Computed values

At the GGA-PBEsol level, SrSn3O4 [P-62c, No. 190] shows an E_form of -1.74 eV/atom.